| Compound | Symmetry | Method | Result |
|---|---|---|---|
| AgRhS2 | P21/m | r2SCAN | atomic volume 19.3 Å^3/atom |
| rhombohedral Bi₂MgO₆Ti | R3, No. 146 | r2SCAN | magnetization M 0.00 μB per atom |